* CuAu-I-type PtMn, +0.75% biaxial strain in the (110) plane: r2SCAN ε⊥ (normal to the (110) plane) -0.761 %